Computed values

OH-terminated m-ZrO2(-111) (4.5 bridging OH nm⁻²), surface Zr atom (bonded to 6 O, and to O of the adsorbate; 1.6 Å below the adsorbate-free surface's top heavy atom) beside the adsorbed product of the step OH* + MeSO3H → O3SMe* + H2O, coverage 0.75 per nm² by HSE06 ΔSCF on r2SCAN+rVV10 geometries (remark: its lab check passed, but had no case like this; the product may have lower forms; less sure for a transition metal in a compound) => Zr 3d5/2 relative binding energy (substrate line set to zero) -0.28 eV